| Compound | Theory | Remark | Result |
|---|---|---|---|
| O-vacancy defect in low-density a-InGaZnO4 (5.53 g cm⁻³) | HSE06 + transition-state theory with r²SCAN prefactors | a learned potential made the glass; not checked against measurements | inter-sample standard deviation of the diffusivity activation energy, charge state +2, between 100 and 400 °C 0.16 eV |
| interstitial H in amorphous Ga-Zn oxide (Ga:Zn = 1:2) | HSE06 + transition-state theory with r²SCAN prefactors | a learned potential made the glass; the activation energy is too high, to judge by measurements | inter-sample standard deviation of the diffusivity activation energy, charge state +1, between 100 and 400 °C 0.11 eV |
| H_i in a-In-Ga-Zn-O (In:Ga:Zn = 2:1:1) | HSE06 + transition-state theory with r²SCAN prefactors | a learned potential made the glass; the activation energy is too high, to judge by measurements | inter-sample standard deviation of the diffusivity activation energy, charge state +1, between 100 and 400 °C 0.23 eV |
| H_i in a-In-Ga-Zn-O (In:Ga:Zn = 3:2:1) | HSE06 + transition-state theory with r²SCAN prefactors | a learned potential made the glass; the activation energy is too high, to judge by measurements | inter-sample standard deviation of the diffusivity activation energy, charge state +1, between 100 and 400 °C 0.19 eV |
| H at an interstitial site in amorphous In-Ga oxide (In:Ga = 2:1 at. ratio) | HISS + transition-state theory with r²SCAN prefactors | a learned potential made the glass; the activation energy is too high, to judge by measurements | inter-sample standard deviation of the diffusivity activation energy, charge state +1, between 100 and 400 °C 0.18 eV |
| H_i in a-In-Ga-Zn-O (In:Ga:Zn = 3:1:2) | HSE06 + transition-state theory with r²SCAN prefactors | a learned potential made the glass; the activation energy is too high, to judge by measurements | inter-sample standard deviation of the diffusivity activation energy, charge state +1, between 100 and 400 °C 0.21 eV |
| missing oxygen atom in amorphous In-Ga-Zn oxide with In, Ga and Zn in the atomic ratio 5:1:6 | DD-PBE0 + transition-state theory with r²SCAN prefactors | a learned potential made the glass; not checked against measurements | inter-sample standard deviation of the diffusivity activation energy, charge state +2, between 100 and 400 °C 0.23 eV |
| H_i in a-In-Ga-Zn-O (In:Ga:Zn = 2:1:2) | HSE06 + transition-state theory with r²SCAN prefactors | a learned potential made the glass; the activation energy is too high, to judge by measurements | inter-sample standard deviation of the diffusivity activation energy, charge state +1, between 100 and 400 °C 0.20 eV |
| H_i in a-In-Ga-Zn-O (In:Ga:Zn = 2:2:1) | DD-PBE0 + transition-state theory with r²SCAN prefactors | a learned potential made the glass; the activation energy is too high, to judge by measurements | inter-sample standard deviation of the diffusivity activation energy, charge state +1, between 100 and 400 °C 0.09 eV |